DFT results

Compound; Space group; Functional; Hole effective mass (harmonic mean over directions) [m0]
BeZn₂TeSe₂; Cm, No. 8; mBEEF; 0.350